Calculated properties

acetic acid adsorbed on hydroxylated monoclinic ZrO2(-111), with 4.5 bridging OH per nm², coverage 0.75 per nm², intact by RPA@PBEsol//r2SCAN+rVV10 (remark: not checked against measurements; at best metastable, as a reacted form is lower in r2SCAN+rVV10; a bond of the surface opens) => E_ads (negative for stable adsorption) -1.29 eV